First-principles data

Q: What does band alignment (HSE06, as a correction to r2SCAN) give for the (010) surface of LiGaSe2 (space group #33) (atoms: as cut, against: ZnSe)?
A: The barrier for electrons from ZnSe by HSE06 is 1.00 eV, the barrier for holes from ZnSe by HSE06 is -0.22 eV and the limiting barrier from ZnSe by HSE06 is -0.22 eV.